At the PBE0 level, the oxygen–vacancy complex (ON–VSi) in sinoite (disilicon dinitride oxide) (remark: O_N–v_Si(-3) may not be converged; O_N–v_Si can rearrange into a lower defect) shows a transition level above valence band (-2/-3) of 3.75 eV.